Computed values

Crystal, Symmetry, Case, Method, Remark, Result
Ca2PbBr6, -, "neutral vacant Br site (next to 1 Ca and 2 Pb) in a sheet, cell size N_atoms = 27", HSEsol, doubtful, ionization potential (IP) 5.33 eV
ZrTeSe4, "C2/m, monoclinic", "ultrathin sheet, 2 monolayers", r²SCAN+rVV10, -, ionization potential (IP) 5.72 eV
NaAlSe2, "I-42d, tetragonal", -, DFT (LDA), -, electron effective mass m* 0.21 m0
CdHg4SeSTe3, "Pm, monoclinic", -, DFT (r2SCAN), -, mass density 7.232 g/cm3; average distance from each atom to its closest neighbor 2.718 Å; a-axis lattice constant 7.792 Å; b 4.516 Å; c-axis length 18.56 Å; β angle of the conventional unit cell 97.89 °
NaBeP(11-20) slab, "P-6m2, hexagonal", 20.1 Å thin film, HSE12s, -, CBM depth below vacuum 3.23 eV
ordered In0.875Ga0.125Se, "Cm, monoclinic", "ultrathin sheet, 1 monolayer", r²SCAN+D3(BJ)-ATM, -, electron effective mass m* 0.19 m0
HfSeTe, C2/m, "sheet, 1 layer", MS0, -, CBM depth below vacuum 4.84 eV
Sc6MnGa5, Immm, "Zr substituting for Sc (next to 6 Ga, 2 Mn and 6 Sc), 1 in 12", DFT (r2SCAN), -, a-axis lattice constant 4.675 Å; b 6.589 Å; c-axis length 14.03 Å; average of the 14 shortest interatomic distances from the doping site 3.035 Å; volume change per atom 0.082 %